compound	symmetry	case	method	remark	result	lab value
HfIn2Tl	I-4m2	-	r²SCAN+SOC	-	formation energy -0.03 eV/atom	-
SnSi5C6	P31m	-	mBEEF	-	electron effective mass 0.39 m_e	-
Mn2NiPt9	P-3m1	biaxial ε∥ = +2.4%, (0001) plane	PBEsol+SOC	-	magnetic moment 0.76 μB/atom	-
AgBC4N4	P-43m	+2.25% uniaxial strain along [111]	r2SCAN	-	theoretical smallest direct gap 4.697 eV	-
MgNi2Ga	P4/mmm	at the lattice parameters of MgPd2Ga	r2SCAN	-	mean distance to the nearest neighbour 2.691 Å; mean distance from the Ni site to its 12 nearest neighbours 2.795 Å	-
BN	P-6m2	at 1.5 gigapascals	r²SCAN+rVV10	-	change in volume -3.213 %	-
ScInN2	P3m1	-4.5% uniaxial strain along [1-100]	PET-OMat-S (machine-learned potential)	-	volume 15.1 Å³/atom	-
Nb3C2P	P63/mmc	-	PET-MAD-S 1.6 (machine-learned potential)	without LO-TO splitting	highest zone-center phonon 551 cm-1	-
CuInS2	R3m	-	PBEsol	-	lowest optical phonon at the zone centre (negative if imaginary) 43.57 cm⁻¹; lattice thermal conductivity across the c axis at 300 K 6.130 W/(m K)	CuInS2 (chalcopyrite, I-42d): thermal conductivity 0.037 W/(cm K)
Ta2Nb2CN	P3m1	biaxial ε∥ = -2%, (0001) plane	PET-MAD-S 1.6 (machine-learned potential)	-	lowest optical phonon at the zone centre (negative if imaginary) 51.05 cm⁻¹	-
Cu2CdSiO3Se	Cm	-	PBEsol	-	elastic Debye temperature 306.6 K	-
NiCuAl2	P4/mmm	-	PET-OMat-S (machine-learned potential)	without LO-TO splitting	highest zone-center phonon 337 cm-1	-